gas-phase protolysis TiCp(OH)Cl2 + H2O → TiCp(OH)2Cl + HCl by ωB97X-D3(BJ) => activation entropy at 298 K and 1 bar (from separated reactants, singlet path) -168.3 J/(mol K), zero-point contribution to the activation enthalpy (from separated reactants, singlet path) 3.7 kJ/mol
amorphous Ga-Zn oxide (Ga:Zn = 2:1), O atom (bonded to 2 Ga and 1 Zn; 2.49 Å from the defect) at interstitial H (charge -1; as a hydroxyl; nearest metals Ga at 2.4 Å, Zn at 2.6 Å, Zn at 2.7 Å, Zn at 3.1 Å and Ga at 3.2 Å) by HSE06 on r2SCAN geometries (remark: such values missed their lab check; a learned potential made the glass; metals trap two of the electrons; the sign means little, as η is near 1) => quadrupole coupling C_Q of ¹⁷O 5.30 MHz
c-BN, H in an interstitial position paired with a missing N atom, charge +1, spin 1/2, about C3v symmetry, nucleus: B with 4 N at 1.55 to 1.56 Å, 3.51 Å from the atom with the most spin, mean of 3 alike by HSE06 => quadrupole coupling eQVzz/h of ¹¹B -0.08 MHz, net spin on the atom (in its Voronoi cell) 0.007 electrons, net s spin on the atom (in its PAW sphere) 0.001 electrons, net p spin on the atom (in its PAW sphere) 0.005 electrons
amorphous In-Ga-Zn oxide (In:Ga:Zn = 1:2:1), O atom (bonded to 1 In and 2 Ga at 1.81 to 2.08 Å), defect-free, quenched sample 6 by HSE06 on r2SCAN geometries (remark: such values missed their lab check; a learned potential made the glass) => quadrupole coupling C_Q of ¹⁷O 5.09 MHz
bare GaSb(110) surface, reaction As (adatom) + Sb (top layer) → As (top layer) + Sb (adatom) (incorporation of an adatom), cell cross-section 1.58 nm² parallel to the surface by r2SCAN+rVV10 (remark: includes a rearrangement of the surface) => mean length of the As atom's bonds to the host (as an adatom) 2.50 Å, mean length of the As atom's bonds to the host (in the top layer) 2.44 Å
IrSi (No. 62), V_Ir–He complex, He with 6 Si and 4 Ir neighbors by PBEsol on rescaled r2SCAN geometries (remark: not checked against measurements) => binding energy of interstitial He to the vacancy (positive if they attract, without zero-point energy) 1.81 eV, binding energy of interstitial He to the vacancy (positive if they attract, with zero-point energy from r2SCAN) 1.85 eV
the sublimation 1/2 Ga2(C11H23NO3)2(Me)2(s) → GaC12H26NO3(g) (C11H23NO3 has SMILES COCCN(CC(C)(C)[O-])CC(C)(C)[O-]), molecular crystal, space group P-1, 1 formula unit per primitive cell, hypothetical packing copied from the Al analogue by PBE0-D4//rev-vdW-DF2 (remark: the same calculation in rev-vdW-DF2 missed its lab check on differences between like compounds) => static sublimation energy (no vibrations) 154.0 kJ/mol, sublimation enthalpy at 298 K 148.3 kJ/mol
Zn_2 on clean β-Mo2N(001), non-reacted adsorption configuration by PBEsol (remark: the same calculation in r2SCAN+rVV10 missed its lab check) => energy of the heaped or upright form less the flat-lying form 0.82 eV
gaseous Hf(allyl)(NMe2)3, name: (allyl)tris(dimethylamido)hafnium by G0W0@ωB97X-D3(BJ)//ωB97X-D3(BJ) (remark: not checked against measurements) => binding energy of occupied level 19 (counted from the highest, with levels of like energy grouped) 19.5 eV, binding energy of occupied level 20 (counted from the highest, with levels of like energy grouped) 21.4 eV, binding energy of occupied level 21 (counted from the highest, with levels of like energy grouped) 22.5 eV, binding energy of occupied level 22 (counted from the highest, with levels of like energy grouped) 24.9 eV, binding energy of occupied level 23 (counted from the highest, with levels of like energy grouped) 26.7 eV, binding energy of occupied level 24 (counted from the highest, with levels of like energy grouped) 39.1 eV
CoSi2 (No. 225), fluorite structure, hydrostatically stretched to 2 GPa tension then sheared on (001) along [110], all other stresses relaxed, zero strain and stress at the stretched state by r²SCAN => strain enthalpy (at 1.4% shear strain) 0.8 meV/atom, strain enthalpy (at 3.5% shear strain) 4.8 meV/atom, strain enthalpy (at 7% shear strain) 19.0 meV/atom, strain enthalpy (at 10.5% shear strain) 41.0 meV/atom
the reaction TaCl* → Ta* + Cl* on Al-terminated Al3Ta(110) precovered with 2.9 I per nm², 1.4 nm² cell by harmonic transition-state theory on rev-vdW-DF2 (remark: this method missed its lab check on clean surfaces' barriers; an adsorbed state may be short-lived) => log10 of the forward rate constant in s⁻¹ (200 °C) 7.7, log10 of the forward rate constant in s⁻¹ (300 °C) 8.5, log10 of the forward rate constant in s⁻¹ (400 °C) 9.1, log10 of the backward rate constant in s⁻¹ (300 °C, per site at unit coverages) 10.0
SrO-terminated (001) surface of tetragonal SrTiO3, bare before adsorbing 7.4 HBr per nm², removal of one surface atom as H2O(g), simulation cell with a 1.21 nm² cross-section parallel to the surface by r2SCAN+rVV10 (remark: not checked against measurements; a rebuilt layer, which a real surface needn't reach; an upper bound) => removal energy (at the easiest site found, with any ligands taken from the surface) 1.52 eV
reaction SiF3-OSn(OH)3 + HF + H3O⁺ (aqueous Si–O cleavage, Sn silicate cluster model), microsolvated by 3 additional H2O, c(preassociated etchant) = 1 mol/L, associative path by r2SCAN-D4/SMD//B3LYP-D4 (remark: this method missed its lab check; the change with temperature is unreliable; the metal has fewer neighbors than in many solids, so may react far more easily than its film; the metal may hold too few waters; forms with a further bridge, which can be much lower, were left out) => log10 of the Eyring rate per bond in s⁻¹ (80 °C, 1 mol/L of preassociated etchant) 8.3
CuAu-I ordered In0.5Ga0.5As, missing Ga atom paired with a Te dopant on an As site, ordered alloy, ground-state structure in each charge state by r²SCAN (remark: not checked against measurements) => lowest principal value of the elastic dipole (positive if it expands the crystal) (charge -1, Fermi level at the valence band top) -4.3 eV, middle principal value of the elastic dipole (positive if it expands the crystal) (charge -1, Fermi level at the valence band top) -0.2 eV, highest principal value of the elastic dipole (positive if it expands the crystal) (charge -1, Fermi level at the valence band top) 0.2 eV
CZr (No. 225), vacancy-mediated Cr diffusion, Zr-site substitutional–vacancy pair, vacancy also on the Zr site by RPBE on r2SCAN geometries (remark: the same calculation in r2SCAN missed its lab check; a lower path may be missing) => activation energy of diffusion at a fixed vacancy concentration 3.37 eV
α-Al2O3 (No. 167), Se dopant on an O site, charge +1, spin 1/2, about C2 symmetry, nucleus: O with 4 Al at 1.83 to 1.98 Å, 2.92 Å from the atom with the most spin, mean of 2 alike by HSE06 (remark: this charge is never the stable one) => principal ¹⁷O hyperfine value (smallest in size) -1.28 MHz, principal ¹⁷O hyperfine value (middle in size) -1.31 MHz, principal ¹⁷O hyperfine value (largest in size) -7.85 MHz, core-polarization part of the isotropic ¹⁷O hyperfine coupling 1.57 MHz